First-principles data

We ran GGA-PBEsol on Cd4GeSiO8 in P3m1 (remark: doubtful) and found that its static dielectric constant ε_0 is 11.
When Zr3Ni3Sb4 in I-43d (at 7.5 GPa) is calculated with PET-OMAD-S (machine-learned potential) (remark: without LO-TO splitting), the ω_max(Γ) is 305 cm-1.
We ran rigid-ion Morse (force field) on ZrTi3O8 in P-4m2 (uniaxial strain ∥ [001]: +3%, transverse dimensions constant) and found that its elastic strain energy is 7.851 meV atom⁻¹ and its uniaxial stress (+ tensile, − compressive) is 6.677 GPa.
We ran SevenNet-l3i5 (machine-learned potential) on Mg2SnSiO6 in Cm (remark: without LO-TO splitting) and found that its ω_max(Γ) is 920 cm-1.
We ran GGA-PBEsol on K2GeF6 in P-3m1 (uniaxial strain ∥ [0001]: +1%, transverse dimensions constant) and found that its elastic strain energy is -0.102 meV atom⁻¹ and its uniaxial stress (+ tensile, − compressive) is 0.428 GPa.
We ran GGA-PBE on B2 NbRu in Pm-3m and found that its D_calc is 10.12 g/cc, its avg. NN distance r_NN is 2.744 Å, its cell parameter a is 3.169 Å and its mean distance between the niobium site and the 8 closest atoms is 2.744 Å. As measured, NbRu (Pm-3m) has a = 3.185 Å (β austenite, B2, high-temperature phase).
We ran r²SCAN on gamma-TiH in P42/mmc and found that its DOS within ~0.2 eV of E_F is 0.481 states/eV per atom and its ⟨v_F⟩ is 2.779 10⁵ m/s.
When In2Ga2PSbAs2 in C2 (P = 6 GPa) is calculated with PBE+D3, the cell volume per atom is 25 Å3/atom.
We ran HSE on a 2D slab of CaCdCl4 (uniaxially strained in-plane by -1.5%, normal to a shortest lattice vector) and found that its E_vac − E_CBM is 3.5 eV.
When SnZnO2 in P4mm is calculated with PBE+D3(BJ), the formation energy from the elements is -1.2 eV atom⁻¹.
When LiFeF3 in Cmc21 is calculated with PBE+U, the cell volume per atom is 12 Å3/atom.
When PbCdSe2 in R-3m is calculated with GGA-PBE, the electron effective mass m* is 0.20 m0.